Computed values

Q: What does SevenNet-l3i5 (machine-learned potential) give for trigonal TiMgInCl6 in P312?
A: The C44 is 6.57 GPa, the Hill-averaged Poisson ratio is 0.305, the polycrystalline longitudinal sound velocity is 3.211 km s⁻¹, the polycrystalline transverse sound velocity is 1.700 km s⁻¹ and the ΘD (elastic) is 186.3 K.

Task: estimate the PET-MAD-S 1.6 (machine-learned potential) result for tetragonal CuTiHf in P4/nmm.
Answer: C44 84.43 GPa, Hill-averaged Poisson ratio 0.283, polycrystalline longitudinal sound velocity 4.454 km s⁻¹, polycrystalline transverse sound velocity 2.449 km s⁻¹ and ΘD (elastic) 317.4 K

Task: estimate the PET-OMat-S (machine-learned potential) result for tetragonal Pd3Ni3Ta2Mg4 in P4/mmm.
Answer: C44 77.75 GPa, Hill-averaged Poisson ratio 0.325, polycrystalline longitudinal sound velocity 4.412 km s⁻¹, polycrystalline transverse sound velocity 2.248 km s⁻¹ and ΘD (elastic) 302.5 K

Task: estimate the MACE-MPA-0 (machine-learned potential) result for TiCo2Al in P4/mmm.
Answer: C44 102.3 GPa and Hill-averaged Poisson ratio 0.295

Q: What does SevenNet-0 (machine-learned potential) give for IrCu12Ga3 in P4/mmm?
A: The C44 is 30.40 GPa, the Hill-averaged Poisson ratio is 0.411, the polycrystalline longitudinal sound velocity is 4.016 km s⁻¹, the polycrystalline transverse sound velocity is 1.560 km s⁻¹ and the ΘD (elastic) is 226.2 K.

Task: estimate the PET-OMat-S (machine-learned potential) result for trigonal NiIr2Mo3Si3 in P3m1 (on the lattice of Mo3Co2NiSi3).
Answer: C44 59.50 GPa and Hill-averaged Poisson ratio 0.456

Task: estimate the PET-OMAD-S (machine-learned potential) result for tetragonal K2Ca2SbBi in P4mm.
Answer: C44 6.87 GPa, Hill-averaged Poisson ratio 0.263, polycrystalline longitudinal sound velocity 3.000 km s⁻¹, polycrystalline transverse sound velocity 1.701 km s⁻¹ and ΘD (elastic) 166.4 K

Task: estimate the EAM (force field) result for trigonal Al4Cu5Pt in P3m1.
Answer: C44 22.25 GPa, Hill-averaged Poisson ratio 0.367, polycrystalline longitudinal sound velocity 4.079 km s⁻¹, polycrystalline transverse sound velocity 1.867 km s⁻¹ and ΘD (elastic) 260.1 K